| compound | symmetry | system | functional | remark | orientationally averaged effective hole mass (harmonic average) [m₀] |
|---|---|---|---|---|---|
| ScCu2InO4 | C2/m | +3% biaxial strain in the (010) plane, other dimensions held | PBEsol+U | doubtful | 3.637 |